Simulation summary

La_Hf–V_O complex at the 180° (010) domain wall in orthorhombic Pca2_1 HfO₂ (with the tetragonal pattern reversed and the polar layers in register, which is locally Pbca, charge +1, defect at (0, 0, 0) and (-0.25, -0.25, -0.25) of the non-polar parent's cell, 3-fold O site, one defect per 53 Å² of wall) was studied in HSE06 on r2SCAN+rVV10 geometries (remark: not checked against measurements; the defect changes its form as the wall passes; uncorrected for its images' field, which can attract the wall), where its abs(ΔE) between the two domains equals 1.267 eV.
SiO₂ (silicon dioxide) (P3₁21) (α-quartz structure, in tension along [10-11], other stresses relaxed) was studied in r²SCAN (remark: the indices depend on the axes' setting, which may be turned 180° about c from the usual one), where its dilatation at 12.5% applied strain in tension equals 5.1 %, its dilatation at 15% applied strain in tension equals 5.5 %, its dilatation at 17.5% applied strain in tension equals 6.0 %, its dilatation at 20% applied strain in tension equals 6.8 %, its dilatation at 22.5% applied strain in tension equals 7.5 % and its dilatation at 25% applied strain in tension equals 8.4 %.
Within PBEsol + Boltzmann transport with a constant mean free path, LiRh₃ (Imm2) (r2SCAN structure, axes a < c < b) (remark: the same calculation in r2SCAN missed its lab check; so anisotropic that a polycrystal's value can lie far from the mean) is found to have an ordinary low-field Hall coefficient RH for B ∥ a at 295 K (negative for electrons) of 0.664 ×10⁻¹⁰ m³/C, a weak-field ordinary Hall coefficient at 295 K with the magnetic field along the b axis of 0.698 ×10⁻¹⁰ m³/C, a low-field ordinary Hall coeff. (295 K, B ∥ c, n-type negative) of 1.35 ×10⁻¹⁰ m³/C and an orientation-averaged normal Hall coefficient at 295 K (low field, negative for n-type conduction) of 0.906 ×10⁻¹⁰ m³/C.
Within r2SCAN+rVV10, EtCOOH adsorbed on amorphous Al2O3 with 7.2 OH per nm² (coverage 0.90 per nm², intact) (remark: one small patch, and a learned potential made the glass; the surface is metastable, as it has a lower form) is found to have a net Bader charge of the adsorbate of -0.06 e and a change in vacuum level on adsorption of -0.56 eV.
Within r2SCAN+rVV10, molybdenum cluster (n = 4) on a bare RuO₂(110) substrate (lowest form found, unreacted with the surface) (remark: this method missed its lab check; a much lower form may have been missed; rests on an intact structure that is metastable against reacting with the surface; the slab's magnetism may be an artefact; the flat form isn't level) is found to have a splitting energy into 2-atom + 2-atom adsorbed clusters of 0.11 eV.
Within detailed balance with unit sticking on optB88-vdW//rev-vdW-DF2, Al(C₂H₅)₂I surface species on an Al₃Ti(110) slab with aluminum termination (remark: the same calculation in rev-vdW-DF2 missed its lab check on binding energies; some starts fell apart, so it may be short-lived) is found to have a log10 k_des(200 °C) in s⁻¹ of 3.7, a log10 k_des(300 °C) in s⁻¹ of 6.2 and a log10 k_des(400 °C) in s⁻¹ of 7.9.
Within optB86b-vdW on r2SCAN geometries, a substitutional silicon impurity at the aluminum site in NiAl (nickel monoaluminide) (Pm3̄m) (rich limits set by the pure elements or spontaneous vacancies, ignoring other compounds) (remark: not checked against measurements) is found to have a defect formation energy of dissolved Si, Ni-rich chemical potentials, bulk Si reference of -0.94 eV and a defect formation energy of dissolved Si, Al-rich chemical potentials, bulk Si reference of 0.13 eV.
Within r2SCAN+rVV10, the reaction Mg(C5H5)2(g) + H* → MgC5H5* + C5H6(g) (exchange with a surface group; the molecule's C atom bonds to the surface group's H atom, and the rest of the molecule stays on the surface) at a surface N adatom on GaN(0001)-2×2, N adatom structure, H-covered (1.05 nm² cell) is found to have a ZPE correction to the adsorption energy of the unreacted adsorbed state of 0.00 eV and a ΔE_ZPE of the overall reaction, from separated reactants to separated products of -0.04 eV.
an isolated pair of neutral Ti and Cs atoms (lowest electronic state found, classical scattering by the repulsive part of the potential, by centre-of-mass energy) was studied in scalar-relativistic LDA (remark: not checked against measurements), where its momentum-transfer cross section at 100 eV equals 4.80 Å², its momentum-transfer cross section at 300 eV equals 2.91 Å², its momentum-transfer cross section at 1000 eV equals 1.48 Å² and its momentum-transfer cross section at 3000 eV equals 0.762 Å².
Interstitial chromium in AlN (aluminum nitride) (in the lowest form on its migration path) was studied in HSE (remark: the supercell may bias an open shell's anisotropy; not checked against measurements), where its algebraically smallest eigenvalue of Pij, the elastic dipole tensor, in the 0 charge state (positive if the crystal expands) equals 3.3 eV, its intermediate principal elastic dipole component, charge 0 (sign convention: positive = expansive) equals 14.5 eV and its elastic dipole tensor, max. principal value (q = 0, > 0 for expansion) equals 14.5 eV.
Within LAK on r2SCAN geometries, a Ga atom (bonded to 5 O; to 6 O without the defect; 2.34 Å from the defect) at an O vacancy (charge +2; the missing O was bonded to 2 In and 2 Ga; nearest metals Ga at 2.2 Å, In at 2.3 Å, Ga at 2.3 Å, In at 2.7 Å and Zn at 3.0 Å) in InGaZnO₄ with an amorphous structure (remark: such values missed their lab check; a learned potential made the glass; includes a lasting rearrangement of the glass) is found to have a quadrupole interaction constant C_Q of the ⁷¹Ga nucleus of 17.8 MHz.
Within r2SCAN-D4//ωB97X-D3(BJ), the gas-phase dissociative electron attachment e⁻ + V(NEtMe)3 → V(NEtMe)2 + NEtMe⁻ (remark: not checked against measurements) is found to have a thermodynamic energy threshold E_thr at 0 K of 2.62 eV.
Within rev-vdW-DF2//r2SCAN+rVV10, the reaction O-[C4H12NSi]* + Hf(MeCp)2Me2 → O-Hf(MeCp)2Me* + [C4H12NSi]Me (Hf(MeCp)2Me2 = dimethylbis(methylcyclopentadienyl)hafnium) at a full inhibitor layer of bis(dimethylamino)dimethylsilane (bound by SiMe2(NMe2)2 + H* → SiC4H12N* + C2H7N; 1.7 per nm²) on amorphous HfO2 with 6.7 OH per nm² (1.19 nm² cell) (remark: not checked against measurements; from a constrained structure, not a true saddle; one patch of a glass that a learned potential made; other bonds change too) is found to have a ΔE‡ relative to the separated reactants of 3.15 eV.
the reaction Co(CH2CHCH2)(CO)2* → Co(CH2CHCH2)(CO)* + CO* on Co/Si-terminated CoSi(100) was studied in optB88-vdW//rev-vdW-DF2 (remark: this method puts whole depositions too far uphill), where its reaction energy with each species adsorbed separately equals -0.57 eV.
Within detailed balance with unit sticking on rev-vdW-DF2, Rh(111) with adsorbed HCOOH (remark: this method missed its lab check on binding energies; some starts fell apart, so it may be short-lived) is found to have a log10 k_des(200 °C) in s⁻¹ of 9.0, a log10 k_des(300 °C) in s⁻¹ of 10.2 and a log10 k_des(400 °C) in s⁻¹ of 11.1.
A substitutional aluminum impurity at the zinc site in ZnSe (zinc(II) selenide) was studied in DD-RSH-CAM (remark: this method missed its lab check), where its most positive thermodynamically stable charge state equals 1 e and its lowest value of q among the stable charge states equals 0.00 e.
Within RPBE on rescaled r2SCAN geometries, a free-standing 0.78 nm thick (001) film of WSi₂ (tungsten disilicide) (I4/mmm) (6 atomic layers, both faces Si-terminated and cut 1.29 Å above the next W layer, 300 K, current along [110]) (remark: not checked against measurements) is found to have a G_ball/W (ΔEF = -0.2 eV) of 7.26 G₀/nm, a G_ball/W (ΔEF = -0.1 eV) of 5.40 G₀/nm, a G_ball/W (ΔEF = +0.1 eV) of 6.74 G₀/nm and a G_ball/W (ΔEF = +0.2 eV) of 6.77 G₀/nm.
atomic Cl adsorbed on Si-terminated C54-TiSi2(111) precovered with 17.6 Ti per nm² (1.36 nm² cell) was studied in r2SCAN+rVV10//rev-vdW-DF2 (remark: the same calculation in rev-vdW-DF2 missed its lab check on clean surfaces; the program warned about an electronic state), where its chemisorption or physisorption energy (negative if bound) equals -5.14 eV and its ΔE_ads relative to the clean surface (positive = weaker adsorption) equals -1.82 eV.
the reaction of adsorbed SiH₄ with adsorbed F to give adsorbed SiH₃ and adsorbed HF on Mo(110) pre-covered with 10.7 F atoms per nm² (1.12 nm² cell) was studied in r2SCAN+rVV10//rev-vdW-DF2 (remark: not checked against measurements; the layer rearranges into a higher form than its reference, and a lower one may exist; an adsorbed state may be short-lived; it may split as it lands; the layer has a lower arrangement that the search missed), where its reaction energy with each species adsorbed separately equals 0.28 eV.
The reaction Mo(NtBu)2(NMe2)2 → Mo(NtBu)(NMe2)2* + NtBu* (Mo(NtBu)2(NMe2)2 = bis(tert-butylimido)bis(dimethylamido)molybdenum) at a full inhibitor layer of (dimethylamino)trimethylsilane (bound by SiMe3(NMe2) → SiC5H14N* + ½ H2; 2.0 per nm²) on clean W(110) surface (1.48 nm² cell, gas at 10 Pa) was studied in transition-state theory on optB88-vdW//r2SCAN+rVV10 (remark: not checked against measurements; from a constrained structure, not a true saddle; its electronic state is in doubt; the inhibitors move aside, over an unknown barrier; with estimated vibrations), where its log10[k(250 °C)/s⁻¹] for the adsorbed precursor state reacting equals -46.2.
An O atom (bonded to 1 In, 1 Ga and 2 Zn; 2.61 Å from the defect) at interstitial H (charge -1; as a hydroxyl; nearest metals Zn at 2.5 Å, Ga at 2.6 Å, Zn at 2.6 Å, Zn at 2.6 Å and In at 2.7 Å) in amorphous indium gallium zinc oxide with an atomic ratio of In:Ga:Zn = 3:1:2 was studied in r²SCAN (remark: not checked against measurements; a learned potential made the glass; it may ionize in a larger cell; metals trap two of the electrons, and in HSE06 such forms are almost never as stable as charge +1; includes a lasting rearrangement of the glass; without the cell's charged background, about 0.2 eV higher per unit of positive charge; with the core hole its sign may differ), where its initial-state O 1s core-level shift (CLS) from the mean O binding energy in the defect-free film equals 0.49 eV and its ΔEB(O 1s, initial state) with respect to the same site in the defect-free cell equals -0.28 eV.
A Cl atom (bonded to Ti of the surface) of the adsorbed product of the step MoO2Cl2 → MoO2Cl* + Cl* on bare anatase TiO2(101) (coverage 0.86 per nm²) was studied in r2SCAN ΔSCF on r2SCAN+rVV10 geometries (remark: its lab check passed, but had no case like this; the product may have lower forms), where its Cl 2p3/2 binding energy (referenced to the vacuum level of the adsorbate-free surface, calibrated to one measured line) equals 203.15 eV.
polar orthorhombic (Pca21) Hf0.5Zr0.5O2 with Y on 6.25% of the cation sites and compensating vacancies on 1.56% of the O sites (clamped to the polar phase's (001) plane at 0% biaxial strain, in its own lowest orientation, one quasi-random Hf15Zr15Y2O63 cell) was studied in r2SCAN+rVV10, where its average effective coordination number of Y equals 6.4, its average bond length of Y equals 2.257 angstrom, its average effective coordination number of Hf equals 6.7, its average bond length of Hf equals 2.131 angstrom, its average effective coordination number of Zr equals 6.6 and its average bond length of Zr equals 2.142 angstrom.
Within PBEsol on HSE06 geometries, interstitial oxygen in HfZrO₄ (HZO) (Pc) (polar orthorhombic phase, Hf and Zr in alternate (001) planes, charge -1, spin 1/2, about C1 symmetry, nucleus: Hf with 8 O at 2.05 to 2.33 Å, 4.32 Å from the atom with the most spin) (remark: this charge is never the stable one) is found to have a Voronoi spin population of the atom of 0.021 electrons.